Calculated properties

a CdZnTe₂(112̄0) slab (#156) (6.6 Å thick film) was studied in GGA-PBEsol, where its electron affinity χ equals 3.55 eV.

Within GGA-PBE, a LiScS₂(112̄0) slab (#187) (4.3 Å thick film) is found to have an electron affinity χ of 3.49 eV.

Within LDA, a MgZnO₂(112̄0) slab (#156) (4.9 Å thick film) is found to have an electron affinity χ of 3.84 eV.

Within HSE06@PBE, a MgSiO₃(100) slab (#12) (18.9 Å thick film) is found to have an electron affinity χ of 2.82 eV.

Within vdW-DF2, a sheet of WMoS2Te2 (Cm) (1 layer) (remark: doubtful) is found to have an electron affinity χ of 3.46 eV.

Within r²SCAN, a (11-20) film of BaSrO2 (about 8 Å thick ({110} on the underlying cubic axes), with Pb for the outermost Ba) is found to have an electron affinity χ of 1.05 eV.

The (010) surface of ZrTiO4 (Pc) (9.9 Å film) was studied in GGA-PBEsol, where its electron affinity χ equals 3.97 eV.

Within GGA-PBE, a Ga₂AlAs₂Sb(112̄0) slab (#156) (10.4 Å thick film) is found to have an electron affinity χ of 4.12 eV.